First-principles data

[r²SCAN] CuTeSe [#198], (001)-oriented surface, 12.6 Å film: D(E) averaged from about 0.2 eV below to about 0.2 eV above EF = 0.639 states/eV per atom
[HSEsol] Sn3Mg4 [#71]: D(E) averaged from about 0.2 eV below to about 0.2 eV above EF = 0.345 states/eV per atom
[HSE12s] Ga8Pt6Si [#148], (0001)-oriented surface, 10.5 Å film: D(E) averaged from about 0.2 eV below to about 0.2 eV above EF = 0.204 states/eV per atom
[HSEsol] AgSrBa2 [#62], (010)-oriented surface, 16.6 Å film: D(E) averaged from about 0.2 eV below to about 0.2 eV above EF = 1.123 states/eV per atom
[r2SCAN+D3(BJ)-ATM] HfZrCu6 [R-3], (11-20) surface, 7.4 Å film: D(E) averaged from about 0.2 eV below to about 0.2 eV above EF = 0.477 states/eV per atom
[HSE] SnZr4C2Sb [#187]: D(E) averaged from about 0.2 eV below to about 0.2 eV above EF = 0.412 states/eV per atom
[r²SCAN] Zn4Pd3Mg2 [#12]: D(E) averaged from about 0.2 eV below to about 0.2 eV above EF = 0.281 states/eV per atom
[MS-PBEl] Heusler InNi2Zr [#225], (110)-oriented surface, 4.4 Å film: D(E) averaged from about 0.2 eV below to about 0.2 eV above EF = 1.071 states/eV per atom
[HSE] CoFeSi [#189]: D(E) averaged from about 0.2 eV below to about 0.2 eV above EF = 0.199 states/eV per atom, spin polarization around the Fermi energy = -26.88 %, maximum spin magnetic moment on a single atom = 2.750 μB
[r2SCAN+SOC] La3PSe2 [#71]: D(E) averaged from about 0.2 eV below to about 0.2 eV above EF = 0.447 states/eV per atom
[SOGGA] Cu5Pd4 [#139], (110)-oriented surface, 11.3 Å film: D(E) averaged from about 0.2 eV below to about 0.2 eV above EF = 0.660 states/eV per atom
[MVS] LaRuNAs [P4/nmm]: D(E) averaged from about 0.2 eV below to about 0.2 eV above EF = 0.366 states/eV per atom
[HSE] Mo4W5Nb [#123] (remark: doubtful): D(E) averaged from about 0.2 eV below to about 0.2 eV above EF = 0.421 states/eV per atom
[HISS] Ag2CuSnTe4 [I-42m], (100) surface, 15.3 Å film: D(E) averaged from about 0.2 eV below to about 0.2 eV above EF = 0.286 states/eV per atom
[r²SCAN] CSi7 [C2/m], (100) surface, 11.2 Å film: D(E) averaged from about 0.2 eV below to about 0.2 eV above EF = 0.327 states/eV per atom
[r2SCAN+rVV10] Zn6Ti2Sc [#191], (10-10)-oriented surface, 6.4 Å film: D(E) averaged from about 0.2 eV below to about 0.2 eV above EF = 1.095 states/eV per atom